First-principles data

## ScPS (P4/nmm)
HSE06 hybrid DFT results
formation energy: -1.54 eV per atom

## Lu3AuO6 (P-1)
rev-vdW-DF2 results
remark: doubtful: it includes the strain energy of another functional's geometry
formation energy: -2.91 eV per atom

## Sc6Co3In2Ga (Cmmm)
r2SCAN meta-GGA results
remark: doubtful
formation energy: -0.50 eV per atom

## Ti3Sb (Pm-3n)
OFR2 results
formation energy: -0.41 eV per atom